* monoclinic Ag4PtSe3 in P2_1/c, compare: mixture: RPBE against the same mixture relaxed again RPBE formation energy with respect to the mixture of competing phases 63 meV per atom